Y5Ga2Al in I4/mcm; DFT (r2SCAN); electrons per atom (filled shells, Y 4d) 1.9; band centre from the Fermi level (filled shells, Y 4d) -1.52 eV; electrons per atom (filled shells, Ga 4s) 1.1; band centre from the Fermi level (filled shells, Ga 4s) -6.35 eV; electrons per atom (filled shells, Ga 4p) 2.6; band centre from the Fermi level (filled shells, Ga 4p) -1.73 eV